First-principles data

DFT (r2SCAN) gives Cu2Ag (space group Fd-3m) an E_f of 0.1 eV/atom. hybrid DFT (HSE06) predicts that Sc3Ir2Zn (space group P4/mmm) has an E_f of -1.0 eV/atom.